PtAs (P3̄m1) was studied in rev-vdW-DF2, where its electronic density of states near the Fermi level (within about 0.4 eV) equals 0.407 states/eV per atom.
A neutral B interstitial in AuNiSb (F-43m) (24-atom cell) was studied in hybrid DFT (HSE06), where its electronic density of states near the Fermi level (within about 0.4 eV) equals 0.353 states/eV per atom.
Within DFT (r2SCAN), Zr replacing Ta (site 1 of 2) in HfTi₂TaN₄ (P3m1) (25% Zr substitution) is found to have an electronic density of states near the Fermi level (within about 0.4 eV) of 0.354 states/eV per atom.
Within optB88-vdW, Au3Mg4 (Fmmm) is found to have an electronic density of states near the Fermi level (within about 0.4 eV) of 0.314 states/eV per atom.
Within WC, Lu₄NO₃ (Pm3̄m) is found to have an electronic density of states near the Fermi level (within about 0.4 eV) of 0.311 states/eV per atom.
Within TM, a neutral W vacancy defect (next to 2 Ge and 8 Si) in ordered WGe₀.₅Si₁.₅ (P2₁/m) (24 atoms/cell) is found to have an electronic density of states near the Fermi level (within about 0.4 eV) of 0.154 states/eV per atom.
A neutral Pt-on-Au antisite in Pt5Au4 (I4/mmm) (27-atom cell) was studied in r2SCAN+rVV10 (remark: doubtful), where its electronic density of states near the Fermi level (within about 0.4 eV) equals 0.965 states/eV per atom.
Within DFT-PBEsol, CdCu₅As₂S₆Se₂ (P1) (intermediate defect pair) is found to have an electronic density of states near the Fermi level (within about 0.4 eV) of 0.332 states/eV per atom and a pair interaction energy E_int (negative values indicate attraction) of -0.033 eV.